Computed values

- monoclinic ZrO2 (space group P2_1/c, #14), Ca_{Zr}-H_{i} associate: r2SCAN (remark: the host may rearrange around Ca_Zr–H_i(+1); the host may rearrange around Ca_Zr(0)) binding energy (positive if they attract) (Ca_Zr(0) + H_i(+1) → Ca_Zr–H_i(+1)) 0.43 eV
- HfZrO4 (space group Pc), Ga on Hf's site next to Mg on Hf's site, an ordered alloy: HSE06 (remark: the host may rearrange around Ga_Hf–Mg_Hf(+2); the host may rearrange around Ga_Hf(+1); the host may rearrange around Mg_Hf(+1); a lower state of Mg_Hf(+1) may be missing) binding energy (positive if they attract) (Ga_Hf(+1) + Mg_Hf(+1) → Ga_Hf–Mg_Hf(+2)) 0.91 eV
- HfO2 (space group Pca2_1, #29), Sr_{Hf}-H_{i} associate: HSE06 binding energy (positive if they attract) (Sr_Hf(-2) + H_i(+1) → Sr_Hf–H_i(-1)) 0.51 eV, binding energy (positive if they attract) (Sr_Hf(-2) + H_i(-1) → Sr_Hf–H_i(-3)) 0.36 eV
- alpha-quartz SiO2 (space group P3_221, #154), S_{O}-K_{i} associate: r2SCAN (remark: the host may rearrange around S_O–K_i(-1); the host may rearrange around K_i(-1)) binding energy (positive if they attract) (S_O(0) + K_i(-1) → S_O–K_i(-1)) 0.60 eV
- monoclinic Ga2O3, In_{Ga}-Li_{i} associate: HSE06 binding energy (positive if they attract) (Fermi level at the host's own trapped hole's level) 0.10 eV, binding energy (positive if they attract) (Fermi level at mid-gap) 0.10 eV, binding energy (positive if they attract) (Fermi level at the conduction band's bottom) 0.10 eV, binding energy (positive if they attract) (between neutral defects) 0.10 eV
- alpha-Al2O3 (space group R-3c, #167), C_{Al}-Ga_{Al} associate: PBE0 (remark: C_Al–Ga_Al(-4) has rearranged away from the named sites; the host may rearrange around C_Al–Ga_Al(-4); C_Al–Ga_Al(-4) may not be converged; the host may rearrange around C_Al(-3)) binding energy (positive if they attract) (C_Al(-3) + Ga_Al(-1) → C_Al–Ga_Al(-4)) 2.31 eV